crystal & space group & case & method & remark & result \\
\hline
WMoO2S2 & P-6m2 & - & PBE+D3(BJ) & - & unit-cell edge length a 2.971 Å; c lattice constant 11.25 Å; crystal density 7.263 g/cm^3; mean nearest-neighbour distance 2.232 Å; shortest S nearest-neighbour distance 2.377 Å; distance from sulfur to the furthest atom in its first coordination sphere 2.377 Å \\
ordered In₀.₅Ga₀.₅Se₀.₅Te₀.₅ & P6̄m2 & - & PET-OMat-S+D3(BJ) (machine-learned potential) & - & bulk modulus B 28 GPa \\
SnMoO₅ & P2₁/m & (001) plane strained biaxially by +0.8% & rev-vdW-DF2 & doubtful: the k-points may have missed a band edge, or a crossing of bands & electron effective mass 3.18 m_e \\
cubic ScN & - & - & optB86b-vdW & - & mean density of states in a window of roughly ±0.2 eV centred on E_F 0.025 states/eV per atom \\